Task: estimate the r2SCAN+rVV10 result for face-centered cubic Al (111)/orthorhombic Ca2Ge (001) (remark: this method failed a lab check: work of separation).
Answer: work per unit area to separate the interface into two free surfaces 1.24 J m-2

Task: estimate the r2SCAN+rVV10 result for cubic PbTiO3 (110)/trigonal CaI2 (0001).
Answer: work per unit area to separate the interface into two free surfaces 0.256 J m-2, shortest distance across the interface 3.36 angstrom and interface dipole barrier 0.274 eV

Q: What does r2SCAN+rVV10 give for a TiNBr/BiOI heterobilayer?
A: The interlayer binding energy per unit area is 10.8 meV/Å^2, the d_interlayer is 3.60 angstrom and the interfacial dipole step ΔV is 0.000587 eV.

Task: estimate the r2SCAN+rVV10 result for I4/mcm BaTe2(112) on Fm-3m BaTe(100).
Answer: work per unit area to separate the interface into two free surfaces 0.482 J m-2, shortest distance across the interface 3.40 angstrom and interface dipole barrier 0.306 eV